Crystal, Symmetry, Case, Method, Remark, Result
zircon-type HfSiO4, -, "Ti–Si defect pair (Ti(Hf)–Si(Hf)), in its lowest form at each charge", HSE06, the supercell may bias an open shell's anisotropy; not checked against measurements, "change in formation energy at a hydrostatic volume change of -1.5% (charge +1, Fermi level at the valence band top) -371 meV; change in formation energy at a hydrostatic volume change of +1.5% (charge +1, Fermi level at the valence band top) 315 meV; change in formation energy at -2% biaxial strain in the (001) plane (charge +1, Fermi level at the valence band top) -1139 meV; change in formation energy at +2% biaxial strain in the (001) plane (charge +1, Fermi level at the valence band top) 699 meV; change in formation energy at -1% strain under uniaxial stress along [100] in the most favourable orientation (charge +1, Fermi level at the valence band top) -264 meV; change in formation energy at +1% strain under uniaxial stress along [100] in the most favourable orientation (charge +1, Fermi level at the valence band top) 185 meV"
alpha-Al2O3, R-3c, "Ge on Al's site next to Hf on Al's site, in its lowest form at each charge", HSE06, the supercell may bias an open shell's anisotropy; not checked against measurements, "change in formation energy at a hydrostatic volume change of -1.5% (charge -1, Fermi level at the valence band top) 572 meV; change in formation energy at a hydrostatic volume change of +1.5% (charge -1, Fermi level at the valence band top) -558 meV; change in formation energy at +2% biaxial strain in the (001) plane (charge -1, Fermi level at the valence band top) -1696 meV; change in formation energy at -1% strain under uniaxial stress along [100] (charge -1, Fermi level at the valence band top) 262 meV; change in formation energy at +1% strain under uniaxial stress along [100] (charge -1, Fermi level at the valence band top) -307 meV"
Ga1 N1, -, "Ga–In defect pair (Ga(i)–In(Ga)), in its lowest form at each charge", HSE06, not checked against measurements, "change in formation energy at a hydrostatic volume change of -1.5% (charge +1, Fermi level at the valence band top) 503 meV; change in formation energy at a hydrostatic volume change of +1.5% (charge +1, Fermi level at the valence band top) -487 meV; change in formation energy at -2% biaxial strain in the (001) plane (charge +1, Fermi level at the valence band top) 606 meV; change in formation energy at +2% biaxial strain in the (001) plane (charge +1, Fermi level at the valence band top) -515 meV; change in formation energy at -1% strain under uniaxial stress along [100] in the most favourable orientation (charge +1, Fermi level at the valence band top) 110 meV; change in formation energy at +1% strain under uniaxial stress along [100] in the most favourable orientation (charge +1, Fermi level at the valence band top) -123 meV"
rhombohedral LaAlO3, R-3c, "vacancy–Ca defect pair (Va(O)–Ca(La)), in its lowest form at each charge", HSE06, "rough, as the host's stress is far from linear; not checked against measurements", "change in formation energy at a hydrostatic volume change of -1.5% (charge +1, Fermi level at the valence band top) -53 meV; change in formation energy at a hydrostatic volume change of +1.5% (charge +1, Fermi level at the valence band top) 42 meV; change in formation energy at +2% biaxial strain in the (001) plane (charge +1, Fermi level at the valence band top) 126 meV; change in formation energy at -1% strain under uniaxial stress along [100] in the most favourable orientation (charge +1, Fermi level at the valence band top) 60 meV; change in formation energy at +1% strain under uniaxial stress along [100] in the most favourable orientation (charge +1, Fermi level at the valence band top) 34 meV"
CuAu-I ordered In0.5Ga0.5As, -, "Cd dopant on a Ga site (Cd(Ga)), an ordered alloy, in its lowest form at each charge", HSE06, not checked against measurements, "change in formation energy at a hydrostatic volume change of -1.5% (charge -1, Fermi level at the valence band top) 61 meV; change in formation energy at a hydrostatic volume change of +1.5% (charge -1, Fermi level at the valence band top) -60 meV; change in formation energy at -2% biaxial strain in the (001) plane (charge -1, Fermi level at the valence band top) 33 meV; change in formation energy at +2% biaxial strain in the (001) plane (charge -1, Fermi level at the valence band top) -86 meV; change in formation energy at -1% strain under uniaxial stress along [100] of the tetragonal cell (charge -1, Fermi level at the valence band top) -29 meV; change in formation energy at +1% strain under uniaxial stress along [100] of the tetragonal cell (charge -1, Fermi level at the valence band top) -47 meV"
Si, -, "Ni–Se defect pair (Ni(i)–Se(Si)), in its lowest form at each charge", HSE06, -, "change in formation energy at a hydrostatic volume change of -1.5% (charge +2, Fermi level at the valence band top) 102 meV; change in formation energy at a hydrostatic volume change of +1.5% (charge +2, Fermi level at the valence band top) -99 meV; change in formation energy at -2% biaxial strain in the (001) plane in the most favourable orientation (charge +2, Fermi level at the valence band top) 307 meV; change in formation energy at +2% biaxial strain in the (001) plane in the most favourable orientation (charge +2, Fermi level at the valence band top) 135 meV; change in formation energy at -1% strain under uniaxial stress along [110] in the most favourable orientation (charge +2, Fermi level at the valence band top) 169 meV; change in formation energy at +1% strain under uniaxial stress along [110] in the most favourable orientation (charge +2, Fermi level at the valence band top) 20 meV"
Ge, -, "H–S defect pair (H(i)–S(Ge)), in its lowest form at each charge", HSE06, -, "change in formation energy at a hydrostatic volume change of -1.5% (charge +1, Fermi level at the valence band top) 71 meV; change in formation energy at a hydrostatic volume change of +1.5% (charge +1, Fermi level at the valence band top) -71 meV; change in formation energy at -2% biaxial strain in the (001) plane in the most favourable orientation (charge +1, Fermi level at the valence band top) 200 meV; change in formation energy at +2% biaxial strain in the (001) plane in the most favourable orientation (charge +1, Fermi level at the valence band top) 34 meV; change in formation energy at -1% strain under uniaxial stress along [110] in the most favourable orientation (charge +1, Fermi level at the valence band top) 52 meV; change in formation energy at +1% strain under uniaxial stress along [110] in the most favourable orientation (charge +1, Fermi level at the valence band top) -34 meV"